{"formula": "SiH4", "sg": "I-43m", "xc": "r2SCAN+D3(BJ)", "remark": "doubtful: two programs disagree under rVV10", "mean atomic volume [A^3/atom]": 13.2}
{"formula": "PtSi2O4", "sg": "P21/c", "xc": "r2SCAN+rVV10", "⟨d_NN⟩ (Si site, 2-fold coordination) [Å]": 1.761}
{"formula": "CuFeBr2I2", "sg": "P1", "xc": "r²SCAN", "remark": "doubtful", "harmonic mean of the directional hole effective masses [m_e]": 1.833}
{"formula": "LaBiO3", "sg": "C2/m", "xc": "HSE", "calculated band gap E_g [eV]": 3.30}
{"formula": "Au2AsBi", "sg": "I-42d", "case": "constrained to the Tl2AsBi lattice", "xc": "BEEF-vdW", "mean density of states in a window of roughly ±0.2 eV centred on E_F [states/eV per atom]": 0.890}
{"formula": "MnRu2Zn", "sg": "R-3m", "xc": "GGA-PBEsol", "ΔH_f [eV per atom]": 0.05}
{"formula": "CoSi2", "sg": "C2/m", "case": "constrained to the CoGe2 lattice", "xc": "HSE", "calculated band gap E_g [eV]": 0.00}
{"formula": "BeZnPb2As4", "sg": "P1", "xc": "r²SCAN", "mean atomic volume [A^3/atom]": 25.0}
{"formula": "Hf2GaC", "sg": "R3m", "case": "P = 2 GPa", "xc": "AM05", "mean carrier speed at the Fermi energy [10⁵ m/s]": 5.824}
{"formula": "In3AlAs4", "sg": "Cmmm", "xc": "SCAN+rVV10", "mean density of states in a window of roughly ±0.2 eV centred on E_F [states/eV per atom]": 0.497}
{"formula": "C4H4N8", "sg": "P21/c", "xc": "HSE06+BSE", "binding energy E_b of the lowest-energy direct exciton [eV]": 1.839, "energy of the lowest optically active exciton [eV]": 2.483}
{"formula": "Na2SnBrI3", "sg": "I4mm", "case": "P = 1.5 GPa", "xc": "GGA-PBEsol", "harmonic mean of the directional hole effective masses [m_e]": 0.080}